DFT results

When PtGaGe [F-43m] is calculated with PBEsol, the energy of formation is -0.5 eV per atom.

We ran revTPSS on CsAg2RhCl6 [R-3] (remark: doubtful: it includes the strain energy of another functional's geometry) and found that its energy of formation is -0.8 eV per atom.

When Ti5Cr [P4/mmm] is calculated with mBEEF (remark: doubtful: it includes the strain energy of another functional's geometry), the energy of formation is 0.1 eV per atom.

When Ag4Al [C2/m] is calculated with r2SCAN, the energy of formation is 0.0 eV per atom.

We ran PBEsol+SOC on ScHf3Ta2 [P-62m] (remark: doubtful: it includes the strain energy of another functional's geometry) and found that its energy of formation is 0.1 eV per atom.

We ran LDA on V3S2 [I4/mmm] and found that its energy of formation is -1.0 eV per atom.

When Sc2SeS [R3m] is calculated with PET-OMat-S (machine-learned potential), the energy of formation is -1.8 eV per atom.

We ran SG4 on LiZn2GaS4 [I-42m] (remark: doubtful: it includes the strain energy of another functional's geometry) and found that its energy of formation is -0.9 eV per atom.

When Mg3Cu2In [P4/mmm] is calculated with r2SCAN, the energy of formation is -0.1 eV per atom.

We ran PBEsol on CaSiO3 [P212121] and found that its energy of formation is -3.0 eV per atom. When CaSiO3 (β (wollastonite), P-1) is measured, the formation enthalpy is -378.6 kcal/mol (298 K).

When Co2Ir2Sb4TeSe3 [P1] is calculated with PET-OMat-S (machine-learned potential), the energy of formation is -0.3 eV per atom.

We ran vdW-DF on In5N2AsSb2 [R3m] (remark: doubtful: it includes the strain energy of another functional's geometry) and found that its energy of formation is 0.2 eV per atom.

We ran HSE06 on MgGa2SiO6 [R3] (remark: doubtful: it includes the strain energy of another functional's geometry) and found that its energy of formation is -2.4 eV per atom.

When HfZrNb2Ge2 [I4mm] is calculated with OFR2 (remark: doubtful: it includes the strain energy of another functional's geometry), the energy of formation is -0.7 eV per atom.

When RbSeO4 [P-1] is calculated with PBEsol+D3 (remark: doubtful: it includes the strain energy of another functional's geometry), the energy of formation is -1.0 eV per atom.

When Cs2H2S [C2/c] is calculated with r2SCAN+D3(BJ) (remark: doubtful: it includes the strain energy of another functional's geometry), the energy of formation is -0.8 eV per atom.

We ran PET-OMat-S+D3(BJ) (machine-learned potential) on Li3SbSe4 [I-42m] and found that its energy of formation is -0.8 eV per atom.

When PbMnF6 [R-3m] is calculated with vdW-DF-C09 (remark: doubtful: it includes the strain energy of another functional's geometry), the energy of formation is -2.6 eV per atom.

We ran optB88-vdW on TaRu5Si4 [P4/mmm] and found that its energy of formation is -0.4 eV per atom.

When BaSr5SPo3Te2 [Cm] is calculated with GAM, the energy of formation is -1.3 eV per atom.

When LaFeF6 [Fm-3m] is calculated with SCAN (remark: doubtful: it includes the strain energy of another functional's geometry), the energy of formation is -3.5 eV per atom.

When Au2Mg3 [R-3m] is calculated with PET-MAD-S 1.6 (machine-learned potential), the energy of formation is -0.3 eV per atom.

When WV2S5Te [Cm] is calculated with r2SCAN (remark: doubtful: it includes the strain energy of another functional's geometry), the energy of formation is -0.9 eV per atom.

When BiGa3S2Te4 [R3m] is calculated with r2SCAN+D3(BJ)-ATM+SOC (remark: doubtful: it includes the strain energy of another functional's geometry), the energy of formation is -0.2 eV per atom.

When Zn2Sn2P3Sb [C2] is calculated with r2SCAN+SOC, the energy of formation is -0.2 eV per atom.

When Cd2MnI2Cl4 [C2/m] is calculated with rVV10, the energy of formation is -1.1 eV per atom.

We ran r2SCAN-L on Hg3PbS3Te [Pmn21] (remark: doubtful: it includes the strain energy of another functional's geometry) and found that its energy of formation is -0.2 eV per atom.

We ran PBEsol on LaScCN2O2 [P3m1] and found that its energy of formation is -2.1 eV per atom.

When Mg4Pt3AuAlGa [P1] is calculated with PET-OMat-S (machine-learned potential), the energy of formation is -0.7 eV per atom.

We ran PBEsol on Ta2WVC4 [Amm2] and found that its energy of formation is -0.2 eV per atom.

When Ta2NbHfN4 [Pmm2] is calculated with TM, the energy of formation is -1.3 eV per atom.

When Zr3Sn2S5Se5 [P3m1] is calculated with r2SCAN+D3(BJ), the energy of formation is -1.2 eV per atom.